DFT results

compound & space group & case & method & remark & result \\
\hline
NbRh (101) & #123 & 11.4 Å thick film & TM & doubtful: it includes the strain energy of another functional's geometry & surface energy σ 2.66 J m⁻² \\
Ti$_6$PtGe$_2$ (10-10) & #189 & 12.4 Å thick film & GAM & - & density of states within about 0.2 eV of the Fermi energy 1.308 states/eV per atom \\